Simulation summary

- 4H-SiC (space group P6₃mc) in which V replaces 2.78% of the Si atoms (1.3×10²¹ cm⁻³), ordered neutral k-site dopants, 4 C neighbors, undoped-host lattice (r2SCAN), site sym. m, w/o SOC: TASK on r²SCAN geometries (remark: not checked against measurements; another form is close in energy, and other methods may prefer it) calculated mean energy of the third-lowest majority-spin in-gap impurity band relative to the VBM 2.78 eV, calculated bottom of the third-lowest majority-spin impurity band in the gap (above the valence band edge) 2.58 eV, calculated top of the third-lowest majority-spin impurity band in the gap (above the valence band edge) 3.11 eV, band filling of the third-lowest majority-spin defect band in the gap 0.0 %, share on V of the third-lowest majority-spin impurity band in the gap 58 %, share on V's neighbors of the third-lowest majority-spin impurity band in the gap 10 %